a mean-field microkinetic model on rev-vdW-DF2 (worse than guessing on published processes) run on thermal ALD of Ir on Ir(211) from Ir(acac)(CO)2, then O2, doses: 10 Pa for 2 s then 100 Pa for 10 s, with 5 s purges, acac: acetylacetonate (remark: this model missed its lab check; every site acts as a step edge in the model; the precursor already loosens a ligand as it lands; the model has no sink for the precursor's carbon, so any that stays limits growth; etching; that may be false, as this functional puts deposition too far uphill; the outcome rests on a by-product's vapour pressure, which is very unsure; etching may be this functional's error) finished: net growth per cycle of iridium at a deposition temperature of 400 °C = -0.33 atoms/nm²